TiS2 in P63/mmc, (0001) surface | r2SCAN+rVV10 | valence band maximum below the vacuum level 6.77 eV